First-principles data

Calculations on antipolar o-HfO2 (Pbca) with 6.25% of cation sites occupied by Sc and 6.25% by P (fully relaxed, single Hf28Sc2P2O64 SQS) with DFT (r2SCAN) (remark: not checked against measurements) yield a computed bandgap energy (counting any defect levels) of 4.31 eV.
Calculations on In/Y co-doped zinc-blende AlN (4.17% In and 4.17% Y, as fractions of cation sites) (fully relaxed, single Al44In2Y2N48 SQS) with HSE06 on r²SCAN+rVV10 geometries (remark: this method missed its lab check) yield a computed bandgap energy (counting any defect levels) of 4.26 eV.
Calculations on an α-In2Se3-type AlInS3 monolayer ordered S-Al-S-In-S upward (reversed form, fourfold metal above, in the cell of the polar form with fourfold metal below) with r²SCAN+rVV10 (remark: not checked against measurements) yield a computed bandgap energy of 2.10 eV.
Calculations on rock salt GaN with Li on 4.17% of the cation sites and P on 4.17% of the cation sites (stress-free, one quasi-random Ga44Li2P2N48 cell) with DFT (PBEsol) (remark: the same calculation in HSE06 missed its lab check) yield a computed bandgap energy (counting any defect levels) of 0.97 eV.
Calculations on Sr- and Mo-codoped o-HfO2 (Pca2₁), Sr at 3.12% and Mo at 3.12% of the cation sublattice (fully relaxed, single Hf30SrMoO64 SQS) with hybrid DFT (HSE06) (remark: not checked against measurements) yield a computed bandgap energy (counting any defect levels) of 3.29 eV.
With HSE06 on r²SCAN+rVV10 geometries, we obtain for a ZrSSe (S-Zr-Se from the bottom) on ZrS2 bilayer with the ZrS2 layer on AbC and the ZrSSe layer on BcA sites (stacking sequence read from the bottom up, capital letters denote anions, lattice-matched by strain) (remark: not checked against measurements) a computed bandgap energy of 1.19 eV.
Calculations on antipolar orthorhombic Pbca ZrO2 with a gallium cation fraction of 6.25% and a compensating oxygen-vacancy concentration of 1.56% of O sites (in-plane lattice fixed to the polar phase's (111) plane at -3% biaxial strain, most stable orientation of this phase, one Zr30Ga2O63 special quasirandom structure) with HSE06 on r²SCAN+rVV10 geometries (remark: not checked against measurements) yield a computed bandgap energy (counting any defect levels) of 4.94 eV.
Calculations on Sc/F co-substituted tetragonal Hf0.5Zr0.5O2 of space group P42/nmc, with Sc on 3.12% of cation sites and F on 1.56% of anion sites (fully relaxed, single Zr16Hf15ScO63F SQS) with HSE06 on r²SCAN+rVV10 geometries (remark: not checked against measurements) yield a computed bandgap energy (counting any defect levels) of 5.91 eV.
With DD-PBE0 on r²SCAN+rVV10 geometries, we obtain for perovskite CaTiO3 with 4 K for Ca and 4 Ta for Ti in 8 formula units (one quasi-random cell, stress-free, space group P1) (remark: not checked against measurements) a computed bandgap energy of 3.82 eV.
With HSE06 on r²SCAN+rVV10 geometries, we obtain for wurtzite GaN with Be on 16.7% of the cation sites and Si on 16.7% of the cation sites (stress-free, one quasi-random Ga32Be8Si8N48 cell, lowest unconstrained path found for polarization reversal in 48 formula units) a computed bandgap energy (at the transition state) of 3.53 eV.
With HSE06 on r²SCAN+rVV10 geometries, we obtain for monolayer NbOF2 in the NbOI2 structure (energy-minimized from a polar starting model) (remark: not checked against measurements; another form is lower than the polar one) a computed bandgap energy of 1.46 eV.
Calculations on Mg-doped wurtzite BeO with Mg on 16.7% of cation sites (fully relaxed, single Be40Mg8O48 SQS) with HSE06 on r²SCAN+rVV10 geometries (remark: this method missed its lab check) yield a computed bandgap energy (counting any defect levels) of 8.17 eV.